DFT results

At the rev-vdW-DF2 level, the reaction HfH(NH2)CpCl* → HfH(NH2)Cl* + (Cp)* on Hf/N-terminated HfN(100) shows a Hf-C distance in the transition state (breaking bond) of 2.81 Å, a magnitude of the transition state's imaginary frequency (rigid slab) of 36 cm-1, a net Bader charge on the adsorbate in the transition state of -0.83 e and a zero-point correction to the forward barrier of -0.06 eV.